## TaRh<sub>2</sub>Zn (space group I4/mmm), mercury at the zinc position, 1 in every 8 substituted
PET-OMAD-S (machine-learned potential) results
substitution energy: 1.08 eV

## Rb<sub>2</sub>SnAs<sub>2</sub> (space group Ibam), phosphorus at the arsenic position, 1 in every 12 substituted
r2SCAN+D3(BJ)-ATM results
theoretical widest gap near the Fermi level: 1.207 eV
theoretical gap between filled and empty levels: 1.207 eV

## AlB2-type manganese diboride (space group P6/mmm), lithium at the manganese position, 1 in every 8 substituted
GGA-PBEsol results
remark: not the ground state
substitution energy: 0.08 eV

## Cr<sub>2</sub>Rh (space group Fd-3m), manganese at the chromium position, 1 in every 16 substituted
r2SCAN+rVV10 results
density of states within about 0.4 eV of the Fermi level: 0.825 states/eV per atom

## GeSi<sub>2</sub> (space group P2/m), tin at the silicon position (next to 2 Ge and 2 Si), 1 in every 16 substituted
GGA-PBEsol results
substitution energy: 0.57 eV

## Cs<sub>2</sub>VCl<sub>4</sub>Br<sub>2</sub> (space group I4/mmm)
r²SCAN results
volume: 31.7 Å³ per atom

## Ta<sub>4</sub>InC<sub>2</sub>As (space group P-6m2), silicon at the arsenic position, 1 in every 4 substituted
HSE results
substitution energy: 0.41 eV

## MgTi2Pt2 (space group P4/mbm)
HSE12s results
theoretical band gap: 0.00 eV

## Ni<sub>6</sub>BSn<sub>2</sub> (space group Fm-3m)
r2SCAN+rVV10 results
density of states within about 0.2 eV of the Fermi level: 0.614 states/eV per atom

## Mg<sub>3</sub>NiO<sub>4</sub> (space group Pm-3m)
r²SCAN results
lattice constant a: 4.188 Å

## IrGe (space group Pnma), (100) face, film thickness 13.9 Å
SOGGA results
remark: doubtful: it includes the strain energy of another functional's geometry
surface energy: 2.46 J/m²

## SnPtO<sub>4</sub>, nanosheet
GGA-PBEsol results
electron affinity: 5.15 eV